KB₅C in P4mm (temperature: 300) was studied in Boltzmann equation in PET-MAD, on a structure that the potential relaxed and DFT didn't, where its relative coherence contribution to the lattice thermal conductivity at room temperature (BTE, machine-learned potential) equals 0.78 %, its τ_4ph⁻¹/τ_tot⁻¹ for heat-carrying phonons at room temperature (machine-learned potential, Boltzmann equation) equals 4.3 %, its phonon mean-free-path at a normalised accumulated thermal conductivity of 0.5 at room temperature (Peierls–Boltzmann equation, ML interatomic potential) equals 65.6 nm, its a-axis lattice thermal conductivity at room temperature (BTE, machine-learned potential) equals 38.92 W/mK, its lattice thermal conductivity along the b axis at room temperature from the Boltzmann transport equation with a machine-learning potential equals 38.92 W/mK and its c-axis lattice thermal conductivity at room temperature from the Boltzmann transport equation with a machine-learned potential equals 43.61 W/mK.
Within Boltzmann equation in PET-MAD, on a structure that the potential relaxed and DFT didn't, MgGeSb₂ in I-42d (temperature: 300) is found to have a relative coherence contribution to the lattice thermal conductivity at room temperature (BTE, machine-learned potential) of 1.20 %, a τ_4ph⁻¹/τ_tot⁻¹ for heat-carrying phonons at room temperature (machine-learned potential, Boltzmann equation) of 12.7 %, a phonon mean-free-path at a normalised accumulated thermal conductivity of 0.5 at room temperature (Peierls–Boltzmann equation, ML interatomic potential) of 181.3 nm, an a-axis lattice thermal conductivity at room temperature (BTE, machine-learned potential) of 7.03 W/mK, a lattice thermal conductivity along the b axis at room temperature from the Boltzmann transport equation with a machine-learning potential of 7.03 W/mK and a c-axis lattice thermal conductivity at room temperature from the Boltzmann transport equation with a machine-learned potential of 7.19 W/mK.
Pd₄NiO₅ in C2/c (temperature: 300) was studied in Boltzmann equation in PET-OMat, on a structure that the potential relaxed and DFT didn't, where its relative coherence contribution to the lattice thermal conductivity at room temperature (BTE, machine-learned potential) equals 1.09 %, its τ_4ph⁻¹/τ_tot⁻¹ for heat-carrying phonons at room temperature (machine-learned potential, Boltzmann equation) equals 11.3 %, its phonon mean-free-path at a normalised accumulated thermal conductivity of 0.5 at room temperature (Peierls–Boltzmann equation, ML interatomic potential) equals 145.1 nm, its a-axis lattice thermal conductivity at room temperature (BTE, machine-learned potential) equals 35.90 W/mK, its lattice thermal conductivity along the b axis at room temperature from the Boltzmann transport equation with a machine-learning potential equals 38.23 W/mK and its c-axis lattice thermal conductivity at room temperature from the Boltzmann transport equation with a machine-learned potential equals 45.72 W/mK.
Within Boltzmann equation in PET-MAD, on a structure that the potential relaxed and DFT didn't, MgZn2O3 in P63mc (temperature: 300) is found to have a relative coherence contribution to the lattice thermal conductivity at room temperature (BTE, machine-learned potential) of 0.42 %, a τ_4ph⁻¹/τ_tot⁻¹ for heat-carrying phonons at room temperature (machine-learned potential, Boltzmann equation) of 7.5 %, a phonon mean-free-path at a normalised accumulated thermal conductivity of 0.5 at room temperature (Peierls–Boltzmann equation, ML interatomic potential) of 88.5 nm, an a-axis lattice thermal conductivity at room temperature (BTE, machine-learned potential) of 42.30 W/mK, a lattice thermal conductivity along the b axis at room temperature from the Boltzmann transport equation with a machine-learning potential of 42.30 W/mK and a c-axis lattice thermal conductivity at room temperature from the Boltzmann transport equation with a machine-learned potential of 29.85 W/mK.